Formula  System  Functional  Remark  Shortest interatomic distance from Co [Å]
single Co interstitial in bond-switching amorphous SiO$_2$ of ordinary density  charge state +1, averaged over the lowest-energy site in each cell  DFT-r2SCAN  this method missed its lab check; the glass is a bond-switching model  2.12